{"formula": "hexagonal Zr5NiSb3", "sg": "P63/mcm", "case": "substitutional Ta on the Zr site (8-fold site), 1 in 20", "xc": "optB86b-vdW", "remark": "doubtful: it includes the strain energy of another functional's geometry", "substitution energy [eV]": 1.24}